{"compound": "Tl3Ac3US8", "space_group": "R-3m", "method": "r2SCAN+rVV10", "total magnetic moment per atom [μB/atom]": 0.13}
{"compound": "tetragonal intermetallic Ni9CuGa2", "space_group": "#123", "method": "DFT-r2SCAN", "magnitude of e²qQ/h at the Ga site [MHz]": 1.47, "highest pure quadrupole resonance frequency of gallium [MHz]": 0.737}
{"compound": "orthorhombic calcium copper arsenide (CaCuAs2)", "space_group": "#63", "method": "DFT-r2SCAN", "real dielectric function ε1(633 nm)": 0.41, "imaginary part of the dielectric constant at a wavelength of 633 nm": 7.7}
{"compound": "cubic intermetallic Sc4AgAl12", "space_group": "#229", "method": "DFT-r2SCAN", "Sc 3d partial density of states at the Fermi level per eV per Sc atom": 0.64, "Ag 4d partial density of states at the Fermi level per eV per Ag atom": 0.054, "Al 3p partial density of states at the Fermi level per eV per Al atom": 0.18}